* gas-phase dissociation Nb(NtBu)F → Nb(NtBu) + F: r2SCAN-D4//ωB97X-D3(BJ) (remark: not checked against measurements) energy required to break the bond at T = 0 K 6.00 eV